Simulation summary

1. C8H3BrO4Zn (P2_1/c): r2SCAN+rVV10 bulk over shear modulus 1.77, longitudinal sound speed 3.26 km/s, transverse sound speed 1.85 km/s, mean sound speed 2.06 km/s, Debye temperature 268 K, minimum lattice thermal conductivity 0.74 W/(m K)